Computed values

Formula	Space group	Case	Theory	Remark	Result
Pt6SnTi	P4/mmm, no. 123	Al incorporated on the Sn sublattice (Al_{Sn}), substitution level 1/4	PBEsol	-	substitutional energy -1.36 eV
zinc-blende BeSe	F-43m	Ir substituting for Be, 1 in 27	LDA	doubtful	total spin moment per cell 0.000 Bohr magnetons; largest local magnetic moment (spin contribution) 0.001 Bohr magnetons
S2Te5Zn7	R3m, no. 160	neutral Zn vacancy (V_{Zn}) (site 6 of 7), 42-site supercell	BLYP+D3	doubtful	total spin moment per cell 0.343 Bohr magnetons; largest local magnetic moment (spin contribution) 0.088 Bohr magnetons
Al3InP2Sb2	Cm, no. 8	-	r2SCAN	-	electron band mass 0.14 m0
(010) Si6TaVW surface	Fmm2, no. 42	11.9 Å slab	r2SCAN+D3(BJ)-ATM	-	work function 4.34 eV
(10-10) Mo5Ta surface	P-3m1, no. 164	11.6 Å slab	MACE-MPA-0 (machine-learned potential)	-	specific surface energy 3.10 J/m²
Bi3Na3S8Zr	R-3m, no. 166	-	B1WC	-	calculated band gap 2.62 eV
(11-20) K6O2Se surface	P-31m, no. 162	3.4 Å slab	r2SCAN+D3(BJ)-ATM	-	specific surface energy 0.31 J/m²
CaCuSb	P63/mmc	(11-20) surface, 6.6 Å film	PBEsol	-	calculated minimum vertical band gap 0.398 eV
(001) Si6Ti2V surface	C222, no. 21	19.4 Å slab	LDA	doubtful: it includes the strain energy of another functional's geometry	specific surface energy 2.20 J/m²
(100) AsBaCu surface	I41md, no. 109	11.0 Å slab	r2SCAN	-	mean nearest-neighbour distance 2.689 angstrom; film thickness t from the outermost nuclear positions 9.400 angstrom; closest atom–atom distance 2.297 angstrom
InPd12Y3	P4/mmm, no. 123	Ta incorporated on the Y sublattice (Ta_{Y}) (site 2 of 2), substitution level 1/6	SG4	-	density of states N(E) averaged over approximately EF ± 0.4 eV 0.569 states/eV per atom